Relaxed structures from a DFT study of Fe on Al's site at the Sb core of the 30° Shockley partial in AlSb (F-43m)

They can include metastable forms and reference structures, such as a clean host or a free molecule. Learned potentials proposed many of the starting structures, and made any amorphous part.

The defect in the dipole's cell (Al287FeSb288, net moment 5 μB), relaxed in r2SCAN:
576
Lattice="23.3494 -21.4254 1.0394 22.1577 21.4254 -0.9375 0 0 17.4789" pbc="T T T"
Sb 13.611 10.252 -0.399
Al 16.154 11.132 -0.262
Al 31.294 11.139 -0.33
Sb 18.73 6.684 -0.211
Sb 26.309 6.668 -0.178
Al 21.26 7.564 -0.176
Al 28.825 7.553 -0.238
Sb 21.23 10.238 -0.19
Sb 28.79 10.225 -0.241
Al 23.755 11.123 -0.185
Sb 16.183 13.814 -0.234
Al 18.723 14.699 -0.156
Al 26.273 14.689 -0.18
Sb 23.87 3.105 -0.091
Al 18.801 4.012 -0.139
Al 26.385 3.995 -0.118
Sb 23.755 13.799 -0.146
Sb 18.791 17.376 -0.063
Sb 26.298 17.364 -0.096
Al 24 0.433 0.04
Al 16.573 0.458 0.047
Al 21.329 18.284 -0.037
Sb 14.118 -0.488 0.136
Al 14.142 -3.17 0.299
Al 29.27 -3.121 0.254
Sb 31.91 -7.56 0.422
Sb 34.464 -3.908 0.416
Al 11.685 -6.869 0.5
Al 34.443 -6.612 0.524
Sb 11.712 -4.238 0.508
Sb 9.135 -7.631 0.642
Al 6.643 -3.15 0.772
Al 37.025 -3.064 0.91
Sb 6.697 -0.456 0.932
Al 4.248 0.488 1.044
Sb 44.9 -0.461 1.165
Al 42.401 0.449 1.232
Sb 4.609 3.145 1.319
Sb 37.194 -0.404 1.366
Al 7.177 4.014 1.394
Sb 7.237 6.693 1.495
Al 37.579 4.08 1.616
Sb 37.62 6.742 1.655
Al 9.789 7.55 1.702
Sb 12.44 3.075 1.826
Sb 35.072 3.259 1.809
Al 32.586 7.618 1.804
Sb 32.568 10.279 1.831
Al 12.343 11.174 1.761
Sb 14.911 6.684 1.868
Sb 30.094 6.678 1.938
Sb 17.43 10.247 1.936
Sb 10.437 -0.67 1.997
Al 14.968 4.007 1.952
Al 30.159 4.001 2.004
Sb 22.526 6.671 2.017
Al 17.448 7.57 1.96
Al 25.048 7.556 2.007
Sb 25.013 10.229 1.996
Al 19.964 11.13 1.993
Al 27.531 11.113 1.952
Sb 19.978 13.807 2.032
Sb 27.521 13.785 1.987
Al 22.506 14.699 2.05
Sb 32.741 -0.453 2.12
Sb 20.076 3.114 2.068
Sb 27.653 3.106 2.07
Al 22.599 3.998 2.082
Sb 22.56 17.375 2.142
Al 25.083 18.283 2.117
Sb 25.302 -0.46 2.219
Al 20.238 0.446 2.244
Al 27.813 0.433 2.181
Sb 17.73 -0.45 2.292
Al 12.821 0.448 2.253
Sb 20.402 -18.296 2.396
Al 22.92 -17.386 2.357
Sb 22.992 -14.71 2.44
Al 25.518 -13.811 2.449
Al 22.995 -6.695 2.441
Sb 22.93 -4.019 2.373
Al 17.878 -3.123 2.403
Al 25.45 -3.13 2.381
Al 17.973 -13.805 2.505
Sb 17.981 -11.134 2.531
Sb 25.531 -11.131 2.451
Al 20.501 -10.25 2.476
Al 28.07 -10.262 2.532
Sb 20.473 -7.577 2.463
Sb 28.07 -7.584 2.5
Al 15.421 -6.707 2.55
Sb 15.377 -4.032 2.499
Sb 30.564 -4.011 2.481
Al 33.091 -3.076 2.533
Al 30.603 -6.688 2.582
Al 10.399 -3.284 2.619
Al 35.055 0.719 2.618
Sb 33.165 -11.178 2.69
Al 12.936 -10.29 2.675
Sb 12.921 -7.626 2.71
Sb 35.715 -7.554 2.741
Al 7.873 -6.756 2.841
Sb 7.885 -4.092 2.905
Al 38.265 -6.699 2.98
Al 8.162 0.459 3.001
Sb 38.325 -4.02 3.07
Al 40.887 -3.142 3.17
Sb 3.08 -0.46 3.237
Al 0.588 0.46 3.3
Sb 41.152 -0.472 3.398
Al 38.654 0.401 3.503
Sb 8.501 3.084 3.563
Sb 38.803 3.102 3.751
Al 11.078 3.913 3.943
Sb 11.074 6.617 3.917
Al 36.367 7.61 3.861
Al 33.869 4.179 4.005
Sb 33.829 6.818 3.996
Al 13.609 7.555 4.029
Sb 13.611 10.25 3.972
Al 31.309 11.138 4.037
Al 28.833 7.566 4.128
Sb 28.797 10.238 4.126
Al 16.151 11.138 4.11
Sb 16.173 13.822 4.141
Sb 16.255 3.114 4.178
Sb 31.426 3.106 4.176
Al 18.792 4.001 4.235
Al 26.387 3.996 4.248
Sb 18.724 6.676 4.16
Sb 26.319 6.671 4.189
Al 21.255 7.561 4.195
Sb 21.23 10.237 4.179
Al 23.757 11.126 4.185
Sb 23.766 13.803 4.222
Al 18.714 14.701 4.219
Al 26.288 14.696 4.189
Al 31.52 0.41 4.33
Sb 23.875 3.107 4.275
Sb 18.772 17.377 4.319
Sb 26.341 17.377 4.27
Al 21.308 18.282 4.339
Sb 21.537 -0.457 4.415
Sb 29.02 -0.461 4.412
Al 16.408 0.45 4.445
Al 24.04 0.437 4.396
Sb 24.164 -18.287 4.537
Al 26.699 -17.382 4.549
Al 19.145 -17.398 4.597
Sb 26.779 -14.704 4.638
Al 21.731 -13.821 4.633
Sb 24.259 -7.582 4.64
Sb 19.15 -4.02 4.584
Sb 26.73 -4.024 4.589
Al 21.661 -3.129 4.551
Al 29.255 -3.123 4.631
Sb 13.879 -0.469 4.563
Sb 19.214 -14.719 4.673
Al 29.319 -13.822 4.709
Sb 21.752 -11.144 4.663
Sb 29.358 -11.14 4.729
Al 16.723 -10.255 4.729
Al 24.279 -10.258 4.655
Sb 16.699 -7.585 4.718
Al 19.211 -6.693 4.651
Al 26.787 -6.698 4.67
Al 14.098 -3.14 4.673
Sb 14.217 -11.16 4.826
Al 31.899 -10.25 4.849
Sb 31.916 -7.555 4.791
Sb 34.483 -3.906 4.781
Al 11.626 -6.696 4.877
Al 34.451 -6.611 4.89
Sb 11.591 -3.999 4.892
Sb 9.13 -7.619 5.011
Al 6.708 -3.155 5.137
Sb 6.975 -0.472 5.242
Al 35.115 0.718 5.234
Al 37.066 -3.098 5.259
Al 4.446 0.457 5.375
Sb 44.821 -0.46 5.561
Al 42.322 0.451 5.639
Sb 37.431 -0.472 5.715
Sb 4.638 3.131 5.678
Al 7.195 4.005 5.744
Sb 7.248 6.687 5.852
Al 37.606 4.082 5.955
Sb 37.629 6.743 6.025
Sb 35.116 3.235 6.133
Al 9.795 7.551 6.064
Al 12.343 11.177 6.131
Sb 12.399 3.049 6.219
Sb 14.898 6.665 6.243
Al 32.58 7.628 6.207
Sb 32.567 10.287 6.214
Al 14.945 3.982 6.331
Al 30.148 4.007 6.342
Sb 30.088 6.683 6.308
Al 17.439 7.559 6.33
Sb 17.426 10.239 6.303
Al 27.531 11.109 6.323
Sb 20.083 3.114 6.435
Sb 27.644 3.107 6.44
Al 22.604 3.998 6.45
Sb 22.529 6.671 6.385
Al 25.05 7.554 6.373
Sb 25.012 10.227 6.365
Al 19.961 11.124 6.361
Sb 19.981 13.802 6.397
Sb 27.515 13.78 6.363
Al 22.509 14.697 6.414
Sb 32.961 -0.392 6.473
Sb 22.568 17.375 6.5
Al 25.091 18.287 6.471
Sb 17.761 -0.456 6.593
Sb 25.27 -0.463 6.611
Al 20.261 0.444 6.575
Al 27.77 0.435 6.583
Al 22.907 -17.388 6.732
Sb 20.384 -18.295 6.77
Sb 22.986 -14.712 6.812
Al 25.512 -13.813 6.823
Sb 20.469 -7.575 6.841
Al 22.989 -6.691 6.821
Sb 15.38 -4.038 6.84
Sb 22.925 -4.018 6.752
Sb 30.59 -3.988 6.845
Al 17.88 -3.128 6.758
Al 25.445 -3.132 6.755
Al 12.665 0.43 6.805
Al 17.979 -13.803 6.873
Sb 17.98 -11.132 6.907
Sb 25.547 -11.137 6.851
Al 28.081 -10.251 6.903
Al 20.496 -10.248 6.855
Sb 28.082 -7.571 6.87
Al 15.427 -6.712 6.904
Al 30.617 -6.671 6.95
Al 33.122 -3.041 6.89
Al 12.937 -10.293 7.01
Sb 12.925 -7.631 7.005
Sb 33.166 -11.178 7.058
Sb 35.711 -7.552 7.114
Al 7.868 -6.768 7.22
Al 10.373 -3.28 7.194
Sb 7.863 -4.106 7.312
Al 38.258 -6.695 7.362
Sb 38.306 -4.013 7.468
Sb 3.126 -0.452 7.529
Al 40.866 -3.132 7.553
Al 0.627 0.46 7.616
Al 8.002 0.487 7.558
Sb 10.37 -0.662 7.811
Sb 41.057 -0.456 7.821
Al 38.552 0.475 7.964
Sb 8.462 3.115 7.954
Sb 38.786 3.149 8.136
Al 36.363 7.616 8.227
Al 11.055 3.928 8.325
Al 33.867 4.056 8.348
Sb 11.064 6.628 8.29
Sb 13.61 10.252 8.341
Sb 33.853 6.728 8.354
Al 13.604 7.558 8.4
Al 31.295 11.139 8.41
Sb 16.277 3.114 8.544
Sb 31.391 3.134 8.534
Sb 18.73 6.684 8.528
Al 28.825 7.553 8.502
Sb 21.23 10.238 8.549
Sb 28.791 10.226 8.498
Al 16.153 11.132 8.478
Sb 16.182 13.814 8.506
Al 31.607 0.471 8.616
Sb 23.871 3.105 8.648
Al 18.801 4.011 8.6
Al 26.385 3.996 8.621
Sb 26.31 6.668 8.561
Al 21.26 7.564 8.564
Al 23.755 11.123 8.554
Sb 23.755 13.799 8.593
Al 18.722 14.699 8.584
Al 26.273 14.688 8.56
Sb 26.298 17.364 8.643
Sb 29.098 -0.451 8.746
Sb 18.791 17.376 8.676
Al 21.329 18.284 8.703
Sb 21.489 -0.454 8.798
Al 24 0.433 8.779
Al 16.573 0.457 8.786
Sb 24.175 -18.289 8.897
Al 26.711 -17.386 8.907
Al 21.646 -3.125 8.922
Sb 14.118 -0.488 8.875
Al 19.145 -17.393 8.976
Sb 19.213 -14.715 9.046
Sb 26.784 -14.71 9
Al 21.731 -13.82 9.007
Sb 21.754 -11.144 9.036
Al 24.276 -10.251 9.035
Sb 24.265 -7.576 9.012
Al 19.196 -6.689 9.024
Al 26.794 -6.69 9.039
Sb 19.133 -4.015 8.957
Sb 26.741 -4.015 8.956
Al 14.142 -3.17 9.039
Al 29.27 -3.117 8.993
Al 29.326 -13.833 9.072
Sb 29.359 -11.148 9.097
Al 16.709 -10.255 9.1
Sb 16.681 -7.582 9.092
Sb 14.192 -11.139 9.197
Al 31.898 -10.254 9.218
Sb 31.911 -7.559 9.162
Al 11.686 -6.869 9.239
Sb 11.712 -4.238 9.247
Sb 34.464 -3.908 9.156
Al 34.444 -6.612 9.264
Sb 9.136 -7.631 9.381
Al 6.643 -3.15 9.512
Al 37.025 -3.064 9.65
Sb 6.697 -0.456 9.672
Al 4.248 0.488 9.784
Sb 44.9 -0.461 9.905
Al 42.4 0.448 9.971
Sb 37.194 -0.404 10.106
Sb 4.608 3.145 10.06
Al 7.176 4.014 10.134
Sb 7.237 6.693 10.235
Al 37.579 4.079 10.356
Sb 37.62 6.741 10.395
Al 9.788 7.55 10.442
Sb 35.072 3.258 10.549
Al 32.587 7.618 10.544
Al 12.342 11.174 10.502
Sb 12.44 3.074 10.565
Sb 14.911 6.684 10.607
Sb 32.569 10.279 10.571
Sb 10.437 -0.67 10.736
Al 14.968 4.006 10.692
Al 30.159 4.002 10.744
Sb 30.094 6.678 10.678
Al 17.448 7.569 10.699
Al 25.048 7.556 10.747
Sb 17.429 10.247 10.675
Sb 25.013 10.229 10.735
Al 19.963 11.13 10.732
Al 27.531 11.113 10.691
Sb 27.521 13.785 10.726
Sb 20.076 3.114 10.808
Sb 27.653 3.107 10.809
Al 22.599 3.999 10.821
Sb 22.526 6.671 10.757
Sb 19.978 13.807 10.771
Al 22.506 14.698 10.789
Sb 32.741 -0.452 10.859
Al 27.813 0.435 10.921
Sb 22.56 17.375 10.881
Al 25.083 18.282 10.856
Sb 17.731 -0.45 11.031
Sb 25.302 -0.459 10.959
Al 12.821 0.448 10.992
Al 20.238 0.446 10.983
Sb 20.401 -18.297 11.135
Al 22.92 -17.389 11.098
Sb 22.929 -4.016 11.115
Al 17.878 -3.123 11.143
Al 25.451 -3.129 11.12
Sb 22.991 -14.714 11.181
Al 17.973 -13.805 11.245
Al 25.519 -13.822 11.191
Sb 25.546 -11.145 11.223
Al 20.495 -10.248 11.225
Sb 20.471 -7.575 11.205
Sb 28.071 -7.581 11.24
Al 22.991 -6.689 11.189
Sb 15.377 -4.032 11.238
Sb 30.564 -4.01 11.22
Sb 17.978 -11.135 11.272
Al 28.078 -10.259 11.271
Al 15.421 -6.707 11.289
Al 30.604 -6.687 11.322
Al 33.091 -3.076 11.272
Sb 33.163 -11.178 11.431
Al 12.938 -10.29 11.415
Sb 12.922 -7.626 11.45
Al 10.399 -3.284 11.359
Al 35.055 0.719 11.358
Sb 35.715 -7.554 11.481
Al 7.873 -6.757 11.581
Sb 7.885 -4.092 11.645
Al 38.265 -6.699 11.72
Al 8.162 0.458 11.741
Sb 38.324 -4.02 11.81
Al 40.887 -3.142 11.909
Sb 3.08 -0.46 11.977
Al 0.588 0.459 12.04
Sb 41.152 -0.472 12.137
Al 38.654 0.4 12.242
Sb 8.501 3.084 12.302
Sb 38.803 3.102 12.49
Al 36.367 7.61 12.6
Al 11.078 3.913 12.683
Al 33.869 4.179 12.745
Sb 11.074 6.617 12.656
Sb 33.829 6.818 12.736
Sb 13.611 10.25 12.712
Al 13.609 7.555 12.769
Al 16.151 11.138 12.849
Al 31.309 11.138 12.776
Sb 16.256 3.114 12.918
Sb 31.426 3.106 12.916
Sb 18.724 6.676 12.899
Sb 26.319 6.671 12.928
Al 21.255 7.561 12.935
Al 28.833 7.566 12.868
Sb 21.231 10.236 12.918
Sb 28.797 10.238 12.866
Al 23.757 11.125 12.924
Sb 16.173 13.821 12.88
Al 26.288 14.696 12.929
Sb 23.875 3.108 13.014
Al 18.792 4.001 12.974
Al 26.387 3.997 12.988
Sb 23.766 13.803 12.961
Al 18.713 14.7 12.959
Sb 26.341 17.377 13.009
Al 24.04 0.438 13.135
Al 31.52 0.41 13.069
Sb 18.771 17.377 13.059
Al 21.307 18.282 13.079
Sb 21.536 -0.455 13.156
Sb 29.019 -0.461 13.151
Al 16.408 0.45 13.184
Sb 24.164 -18.288 13.278
Al 19.145 -17.399 13.336
Al 26.7 -17.383 13.293
Sb 19.15 -4.019 13.324
Sb 26.73 -4.024 13.328
Al 21.66 -3.126 13.29
Sb 13.879 -0.469 13.302
Sb 19.214 -14.719 13.413
Sb 26.779 -14.705 13.381
Al 21.732 -13.822 13.375
Al 29.319 -13.822 13.45
Sb 21.751 -11.145 13.408
Al 24.277 -10.258 13.411
Sb 24.258 -7.582 13.385
Al 19.211 -6.692 13.393
Al 26.786 -6.698 13.411
Al 14.099 -3.14 13.413
Al 29.255 -3.123 13.37
Sb 29.355 -11.14 13.471
Al 16.724 -10.254 13.469
Sb 16.698 -7.585 13.459
Sb 31.915 -7.556 13.531
Sb 34.483 -3.906 13.521
Sb 14.217 -11.16 13.568
Al 31.897 -10.25 13.592
Al 11.626 -6.697 13.617
Al 34.45 -6.611 13.63
Sb 11.591 -3.999 13.631
Sb 9.13 -7.619 13.75
Al 6.709 -3.156 13.876
Al 37.066 -3.098 13.999
Sb 6.975 -0.472 13.981
Al 35.115 0.718 13.973
Al 4.446 0.456 14.115
Sb 44.82 -0.461 14.301
Al 42.323 0.451 14.378
Sb 4.639 3.129 14.419
Sb 37.431 -0.472 14.455
Al 7.195 4.005 14.483
Sb 7.248 6.687 14.592
Al 37.606 4.082 14.695
Sb 37.629 6.743 14.764
Al 9.795 7.55 14.804
Sb 35.116 3.235 14.873
Al 32.58 7.628 14.947
Al 12.343 11.176 14.871
Sb 12.399 3.048 14.958
Sb 14.898 6.665 14.982
Sb 30.088 6.683 15.047
Sb 17.426 10.238 15.042
Sb 32.566 10.286 14.954
Al 14.945 3.982 15.071
Al 30.148 4.007 15.081
Sb 22.529 6.671 15.124
Al 17.439 7.559 15.069
Al 25.05 7.554 15.113
Sb 25.012 10.227 15.104
Al 19.962 11.124 15.1
Al 27.53 11.109 15.062
Sb 19.981 13.801 15.136
Sb 27.515 13.779 15.102
Sb 32.96 -0.392 15.212
Sb 20.082 3.115 15.175
Sb 27.644 3.107 15.179
Al 22.604 3.999 15.189
Al 22.509 14.697 15.154
Sb 22.568 17.374 15.239
Al 25.091 18.287 15.21
Sb 17.76 -0.456 15.333
Al 20.26 0.446 15.315
Al 27.77 0.434 15.322
Sb 25.27 -0.463 15.351
Sb 20.385 -18.295 15.509
Al 22.908 -17.386 15.472
Sb 22.925 -4.018 15.492
Al 17.88 -3.127 15.497
Al 25.445 -3.132 15.494
Al 12.665 0.43 15.545
Sb 22.987 -14.708 15.553
Al 17.979 -13.802 15.612
Al 25.512 -13.803 15.565
Sb 17.982 -11.132 15.649
Sb 25.528 -11.123 15.623
Al 28.071 -10.253 15.645
Al 20.502 -10.25 15.604
Sb 20.47 -7.576 15.583
Sb 28.078 -7.572 15.61
Al 15.426 -6.712 15.644
Al 22.992 -6.693 15.568
Sb 15.379 -4.038 15.579
Sb 30.589 -3.989 15.584
Al 33.121 -3.042 15.629
Sb 12.924 -7.631 15.744
Al 30.615 -6.672 15.689
Sb 33.166 -11.179 15.798
Al 12.936 -10.293 15.75
Sb 35.711 -7.552 15.854
Al 10.373 -3.28 15.934
Al 7.868 -6.768 15.96
Al 38.258 -6.695 16.102
Sb 7.863 -4.106 16.052
Sb 38.306 -4.013 16.208
Al 40.866 -3.132 16.293
Sb 3.125 -0.453 16.269
Al 8.002 0.487 16.297
Al 0.627 0.461 16.355
Sb 10.37 -0.662 16.55
Sb 41.058 -0.455 16.56
Al 38.553 0.476 16.703
Sb 8.463 3.115 16.693
Sb 38.787 3.151 16.875
Sb 11.065 6.628 17.029
Al 36.363 7.616 16.967
Al 11.055 3.928 17.065
Al 33.867 4.055 17.087
Sb 33.853 6.728 17.093
Al 13.604 7.558 17.139
Sb 16.276 3.114 17.284
Sb 31.39 3.132 17.274
Al 31.605 0.469 17.355
Sb 21.488 -0.453 17.537
Sb 29.096 -0.454 17.485
Sb 24.175 -18.288 17.637
Al 26.711 -17.384 17.646
Al 19.148 -17.391 17.715
Sb 26.783 -14.707 17.74
Al 21.734 -13.808 17.746
Sb 24.263 -7.616 17.748
Sb 19.132 -4.014 17.696
Sb 26.738 -4.018 17.695
Al 21.646 -3.125 17.662
Sb 19.215 -14.711 17.785
Al 29.325 -13.832 17.812
Sb 21.796 -11.128 17.776
Sb 29.356 -11.148 17.837
Al 16.709 -10.254 17.84
Fe 24.281 -10.252 17.777
Sb 16.681 -7.581 17.832
Al 19.196 -6.689 17.763
Al 26.785 -6.697 17.779
Sb 14.192 -11.139 17.936
Al 31.896 -10.255 17.958
